DFT results

C20H10F2N2O2 in P-1, self-trapped hole
functional: r2SCAN+rVV10
trapping energy: 0.28 eV
level above valence band: 0.62 eV
distortion energy: 0.34 eV

tetragonal Cu2GaBS4 in I-4, electron self-trapping
functional: DFT-r2SCAN
remark: no self-trapped carrier was found
trapping energy: 0.00 eV

cubic K4GeSe4 in P-43n, electron self-trapping
functional: r2SCAN+rVV10
trapping energy: 0.49 eV
level below conduction band: 1.29 eV
distortion energy: 0.80 eV
hopping barrier: 0.33 eV

orthorhombic MgBeO2 in Pna21, electron self-trapping
functional: DFT-r2SCAN
remark: no self-trapped carrier was found
trapping energy: 0.00 eV

triclinic C22H8F8 in P-1, self-trapped hole (STH)
functional: r2SCAN+rVV10
trapping energy: 0.18 eV
level above valence band: 0.38 eV
distortion energy: 0.20 eV

SiSe2 in I4/mcm, self-trapped hole
functional: r2SCAN+rVV10
remark: no self-trapped carrier was found
trapping energy: 0.00 eV

BaZn3Sn4O12 in Im-3, self-trapped electron
functional: DFT-r2SCAN
remark: no self-trapped carrier was found
trapping energy: 0.00 eV

rhombohedral BiSiSe3 in R-3, electron self-trapping
functional: r2SCAN+rVV10
remark: no self-trapped carrier was found
trapping energy: 0.00 eV

orthorhombic BeSiAsP in I212121, self-trapped hole (STH)
functional: DFT-r2SCAN
remark: no self-trapped carrier was found
trapping energy: 0.00 eV

tetragonal BaMoO4, electron self-trapping
functional: DFT-r2SCAN
trapping energy: 0.88 eV
level below conduction band: 1.95 eV
distortion energy: 1.07 eV
hopping barrier: 0.38 eV

monoclinic Tl3BSe3 in P21/m, electron self-trapping
functional: r2SCAN+rVV10
remark: no self-trapped carrier was found
trapping energy: 0.00 eV

SrCa8As6 in R-3, self-trapped hole
functional: r2SCAN+rVV10
remark: no self-trapped carrier was found
trapping energy: 0.00 eV

monoclinic LuBiO3 in C2/c, self-trapped hole (STH)
functional: DFT-r2SCAN
trapping energy: 0.51 eV
level above valence band: 1.33 eV
distortion energy: 0.82 eV

C40 CrSi2 in P6222, self-trapped electron
functional: DFT-r2SCAN
remark: no self-trapped carrier was found
trapping energy: 0.00 eV

monoclinic CaS3O10 in P21/c, electron self-trapping
functional: DFT-r2SCAN
trapping energy: 3.62 eV
level below conduction band: 6.08 eV
distortion energy: 2.46 eV
hopping barrier: 1.40 eV

orthorhombic RbMoO3(IO3) in Pna21, self-trapped hole (STH)
functional: DFT-r2SCAN
trapping energy: 0.64 eV
level above valence band: 1.58 eV
distortion energy: 0.94 eV
hopping barrier: 0.14 eV